hexagonal HfZr₂VN₄ (space group P-6m2, No. 187); HSE06 hybrid DFT; V/N 10.9 Å^3/atom
tetragonal WNi₆Zn (space group P4/mmm, No. 123); PET-OMat-S (machine-learned potential) (remark: without LO-TO splitting); highest Γ-point phonon frequency 274 1/cm
rhombohedral LaPtNiGa (space group R3m, No. 160); r2SCAN meta-GGA; theoretical band gap Eg 0.00 eV
orthorhombic Ti₃Zn₂Cd (space group Cmmm, No. 65); WC; net magnetization 0.27 μ_B/atom
monoclinic Y₂Se₃ (space group P2₁/m, No. 11); PET-OMAD-S (machine-learned potential); formation energy -1.87 eV per atom
tetragonal LaPdSiN (space group P4/nmm, No. 129); PET-OMat-S (machine-learned potential); K0 128 GPa
Pb5SnS4Se2 (space group P-3m1), -1.2% biaxial strain in the (11-20) plane; r2SCAN meta-GGA; perpendicular strain ε⊥ along the (11-20) normal 0.928 %
monoclinic Cs₂Na₃LiAs₂ (space group Pm, No. 6); r2SCAN meta-GGA; V/N 32.3 Å^3/atom